## monoclinic ordered PtS<sub>0.5</sub>Te<sub>1.5</sub> in C2/m
rVV10 results
enthalpy of formation: -0.30 eV/atom

## rhombohedral CsClF<sub>6</sub> in R-3m, Se-for-Cl substitution, 1 in 4
hybrid DFT (HSE06) results
remark: doubtful
calculated widest band gap in the vicinity of the Fermi level: 1.978 eV

## orthorhombic ordered GaP<sub>0.125</sub>As<sub>0.875</sub> in Fmm2
hybrid DFT (HSE06) results
calculated widest band gap in the vicinity of the Fermi level: 1.535 eV
calculated gap between the highest occupied and lowest unoccupied levels: 1.535 eV

## monoclinic yttrium indium iodide (YInI<sub>6</sub>) in C2, two-dimensional crystal, 3 layers
HSE06+D3 results
CBM depth below vacuum: 4.44 eV